amorphous In-Ga-Zn oxide (In:Ga:Zn = 2:1:1), O atom (neighbours Zn at 1.92 Å (which has 4 O), In at 2.06 Å (6 O), In at 2.13 Å (6 O), In at 2.23 Å (5 O); 3.37 Å from the defect) at an O vacancy holding one H (charge -1; as H on metal; the missing O was bonded to 1 In and 2 Ga; nearest metals Ga at 1.9 Å, In at 2.0 Å, Ga at 2.7 Å, Zn at 3.1 Å and Zn at 3.3 Å) / HSE06 ΔSCF on r2SCAN geometries (remark: not checked against measurements; a learned potential made the glass; it may ionize in a larger cell; metals trap two of the electrons, and in HSE06 such forms are almost never as stable as charge +1; without the cell's charged background, about 0.2 eV higher per unit of positive charge) / O 1s XPS binding energy shift vs. the mean over O atoms in the defect-free film: 0.10 eV